Computed values

According to r²SCAN+rVV10, an F atom (bonded to Mo; F-Mo 1.82 Å; one of 4 alike) of intact adsorbed MoF6 on F-terminated amorphous Al2O3 (7.2 F nm⁻²) (adsorption density 0.90 nm⁻²) (remark: one small patch, and a learned potential made the glass; the surface is metastable, as it has a lower form; at best metastable, as a reacted form is lower) has a height relative to the topmost heavy atom of the surface before adsorption of 2.6 Å. At the r²SCAN+rVV10 level, a C atom (in C8H18MoN2; bonded to N and 3 C; C-N 1.44 Å, C-C 1.53 Å) of the adsorbed product of the step O-H* + O-Mo(NtBu)2(NMe2)* → (O)2Mo(NtBu)2* + HNMe2 (earlier: Mo(NtBu)2(NMe2)2 binds at O-H and loses NMe2 as HNMe2) on amorphous SiO2 with 4.1 OH groups/nm² (adsorption density 0.69 nm⁻²) (remark: one small patch, and a learned potential made the glass; the surface is metastable, as it has a lower form; the product may have lower forms) shows a height relative to the topmost heavy atom of the surface before adsorption of 3.1 Å.